DFT results

A boron-site vacancy (VB) in h-BN (at the measured lattice, charge -1, spin 1, about D3h symmetry, nucleus: B with 3 N at 1.44 to 1.45 Å, 2.81 Å from the atom with the most spin, mean of 3 alike) was studied in DD-PBE0 on HSE06 geometries, where its ¹¹B isotropic HFCC equals -0.91 MHz, its ¹¹B anisotropic hyperfine constant b (A∥ = a + 2b) equals 0.53 MHz, its boron-11 quadrupole coupling constant (QCC) equals 3.68 MHz and its N↑ − N↓ in the atom's Voronoi cell equals -0.003 electrons.